Simulation summary

With r2SCAN, for the best-conducting or the mean polarisation, we obtain for tetragonal Ta8Mn in I4/mmm (remark: above a zero of ε1 at 1.86 eV that is too damped to count) an energy of the first plasmon for the polarisation of highest conductivity or averaged over polarisations of 22.12 eV.
With r2SCAN meta-GGA, we obtain for La3ZnO in Imma a ρph(300 K) along the best-conducting direction (r2SCAN, SOC-corrected where applicable) of 87.25 μΩ cm.